First-principles data

## ordered Mg0.5Cd0.5Te (No. 160), (11-20) face, t_film = 4.6 Å
DFT (PBEsol) results
E_vac − E_CBM: 3.1 eV

## NbMoN2 (No. 194), niobium-site hafnium, 1/8 substitution
DFT (PBE) results
cell length a: 2.894 angstrom
length of lattice vector c: 11.60 angstrom
mean dopant-site bond length (CN = 6): 2.284 angstrom
relative variation of the volume per atom: 0.528 %

## B2 LiHg
MACE-MPA-0 (machine-learned potential) results
G_Hill: 17.99 GPa
Young's modulus (Voigt–Reuss–Hill average): 44.74 GPa
single-crystal elastic constant C11: 42.01 GPa
single-crystal elastic constant C12: 22.59 GPa
single-crystal elastic constant C44: 27.17 GPa
VRH Poisson's ratio: 0.243

## rhombohedral lanthanum oxyfluoride, (11-20) face, t_film = 6.0 Å
DFT (PBEsol) results
IP: 4.6 eV

## ordered CdS0.8Se0.2 (No. 160), (11-20) face, t_film = 4.2 Å
DFT (PBEsol) results
IP: 5.9 eV

## laurionite-type HPbOBr, (1 0 0) face, t_film = 7.3 Å
LAK results
E_vac − E_CBM: 3.5 eV

## Pb2CGe (No. 160), (11-20) face, t_film = 6.1 Å
PBE+D3 results
electron work function: 3.3 eV

## Cs2PtCl3F3 (No. 42)
r2SCAN meta-GGA results
highest Γ-point phonon frequency of the simulation cell: 550.1 1/cm

## Fe3Co2Ni (No. 65), (1 0 0) face, t_film = 3.8 Å
DFT (PBEsol) results
surface formation energy: 2.6 J/m²

## PbAs2Se2Te2 (No. 166), free-standing 2D crystal, 2 ML
rVV10 results
cleavage energy E_cl: 0.4 J/m²

## Hf4SiCN2 (No. 12), neutral interstitial carbon, periodic cell with 24 atoms
revPBE results
DOS within ~0.4 eV of E_F: 0.295 states/eV per atom

## hexagonal germania
DFT-LDA results
cell length a: 4.889 angstrom
length of lattice vector c: 5.627 angstrom
crystallographic density D_x: 4.475 g/cm3
mean distance to the closest neighbouring atom: 1.741 angstrom
shortest interatomic distance d_min: 1.741 angstrom
lab value: a = 4.99, c = 5.65 Å (α, quartz type (C8)), density 4.28 g/cm³ (hexagonal quartz-like)

## RuCo2NiSi8 (No. 65)
PET-OMat-S (machine-learned potential) results
atomic volume: 14 Å^3/atom

## Cd2Hg3SeTe4 (Imm2)
MACE-MPA-0 (machine-learned potential) results
G_Hill: 13.18 GPa
Young's modulus (Voigt–Reuss–Hill average): 35.18 GPa
VRH Poisson's ratio: 0.335
aggregate compressional wave velocity V_P: 2.840 km s⁻¹
transverse wave speed c_T in a polycrystalline solid: 1.416 km s⁻¹
Debye temperature from elastic wave velocities: 143.5 K

## 4H-Ge (P63/mmc), (0001) surface, 13.4 Å film, hydrogen-capped
DFT (PBE) results
surface energy referenced to the bulk and molecular H2: 0.279 J/m²

## tungsten, slab cut parallel to the (001) plane, about 14 Å thick, with gold in place of the outermost tungsten
DFT-LDA results
electron work function: 5.4 eV

## Mn2ZrSnO6 (No. 146)
MS2 results
remark: not the ground state
largest on-site spin moment: 4.397 μ_B

## Ge2SSe, neutral Ge vacancy (5-fold site) in a sheet, 36-atom cell
r2SCAN meta-GGA results
electron work function: 4.8 eV

## HfGeZr2O8 (No. 111)
SevenNet-0 (machine-learned potential) results
enthalpy of formation: -3.0 eV per atom

## ThSiO4 (I41/amd), (110) surface, 5.0 Å film
r2SCAN meta-GGA results
IP: 7.1 eV

## CsCl-type cobalt monosilicide (No. 221), (1 1 0) face, t_film = 7.8 Å
DFT (PBEsol) results
mean distance to the closest neighbouring atom: 2.321 angstrom
film thickness measured between the outermost atomic centers: 6.008 angstrom
shortest interatomic distance d_min: 2.266 angstrom

## ordered Hf0.5Zr0.5O2 (No. 7), (0 1 0) face, t_film = 10.1 Å
HSE06@PBE results
IP: 8.2 eV

## GeSc2Se3S (No. 44)
PET-OMAD-S (machine-learned potential) results
atomic volume: 22 Å^3/atom

## ScGa3Al4N8 (R-3m)
DFT (PBE) results
directional harmonic mean hole mass ⟨1/m_h*⟩⁻¹: 0.672 m0
energy of mixing ΔE_mix (reference states: ScAlN2 and GaAlN2, both in space group R-3m): 9.992 meV/atom

## silver cobalt oxide (No. 166), (11-20) face, t_film = 8.5 Å
r2SCAN meta-GGA results
IP: 4.8 eV

## zinc-blende gallium phosphide (No. 216), (1 1 0) face, t_film = 5.8 Å
HSE06@PBE results
calculated E_g^dir: 1.556 eV
lab value: bulk GaP (F-43m): smallest direct gap 2.78 eV (298 K, at zone centre)

## Sn2SSe (Amm2)
rev-vdW-DF2 results
cell length a: 4.195 angstrom
cell length b: 4.188 angstrom
length of lattice vector c: 11.63 angstrom
crystallographic density D_x: 5.663 g/cm3
mean distance to the closest neighbouring atom: 2.670 angstrom
mean interlayer spacing ⟨d⟩: 5.816 angstrom

## Na2MnCl4 (No. 55), (0 1 0) face, t_film = 17.6 Å
DFT (PBEsol) results
IP: 5.2 eV

## MgCd2SeTe2 (No. 156), (11-20) face, t_film = 6.8 Å
GLLB-SC results
calculated energy gap: 3.2 eV

## zinc-blende Si0.5Sn0.5
DFT (PBE) results
atomic volume: 28 Å^3/atom

## HfIr3CoRh2As4 (No. 6)
WC results
remark: doubtful: it includes the strain energy of another functional's geometry
enthalpy of formation: -0.3 eV per atom

## ordered Sn0.5Ge0.5 (No. 166), (0001) face, 21.2-Å-thick slab passivated with hydrogen
RPBE results
IP: 4.3 eV